First-principles data

ScAsO4 (I4_1/a) by r²SCAN → volumetric mass density 4.93 g cm⁻³, decomposition energy (negative if stable) 10 meV atom⁻¹, crystal binding energy relative to isolated atoms 5.51 eV per atom
Y2Te3 (Fddd) by PBE → net spin moment 0.00 μB/atom
γ-PdCl2 by HSE06 → calculated VBM–CBM gap 2.09 eV
Na2ReBr6 (P4_2/mnm) by r2SCAN+rVV10 → calculated VBM–CBM gap 1.69 eV
SrPbCu2O4 (Imm2) by r²SCAN → largest local moment 0.46 Bohr magnetons, μ_0M_s 0.00 T, abs((N_↑ − N_↓)/(N_↑ + N_↓)) at E_F 0.0 %, ferromagnetic stabilization energy relative to the lowest competing magnetic order -37.1 meV per magnetic atom
Li4CoTeO6 (C2) by r2SCAN+U → volumetric mass density 4.61 g cm⁻³, decomposition energy (negative if stable) -23 meV atom⁻¹
LaGa2(BO3)3 (P321) by r²SCAN → net spin moment 0.00 μB/atom
YFeN2 (P4/mmm) by r²SCAN → volumetric mass density 6.15 g cm⁻³, crystal binding energy relative to isolated atoms 5.60 eV per atom, electronic DOS g(E_F) 0.075 per eV per atom